Compound  Case  Method  Remark  Result
α-cristobalite SiO2(101) with 4.9 single silanols per nm²  band of the antisymmetric deformation of CH3 bonded to Si (6 modes per cell) at the reacting site before the step O-SiMe3* + ZrCl4 → O-ZrCl3* + SiMe3Cl (earlier: SiMe3(NMe2) binds at O-H and loses NMe2 as HNMe2), 1.6 nm² cell  r2SCAN+rVV10  such values missed their lab check in r2SCAN+rVV10  intensity-weighted centroid of the harmonic frequencies 1455 cm⁻¹; ω_harm (D in place of H) 1049 cm⁻¹
a shorted capacitor of wurtzite Al0.67Sc0.33N (0001) between Mo(110) electrodes  8 cation planes thick, ordered alloy with zigzag chains of the rarer cation, bcc Mo strained to fit the film, abrupt single-domain model, with Hf in place of all the outermost cations at its top interface, polarized away from the top interface, planes counted from the interface that the polarization points away from  r2SCAN+rVV10  not checked against measurements  layer-resolved out-of-plane cation–anion polar shift (cation layer 7) 0.52 angstrom; layer-resolved out-of-plane cation–anion polar shift (cation layer 8) 0.55 angstrom